Computed values

1. α-cristobalite SiO2(101) with 4.9 single silanols per nm², band of the Si-O stretch of OH bonded to Si (one mode per cell) at the reacting site after the step O-Hf(C5H5)(NMe2)(OH)* + H2O → O-Hf(C5H5)(OH)2* + HNMe2 (earlier: HfCp(NMe2)3 binds at O-H and loses NMe2 as HNMe2, then H2O replaces the grafted group's NMe2 with OH, releasing HNMe2), 1.6 nm² cell: r²SCAN+rVV10 (remark: the product may have lower forms) mean length of the bonds involved in the stretch 1.618 Å, longitudinal Cartesian force constant between the bonded atoms 27.6 eV/Å²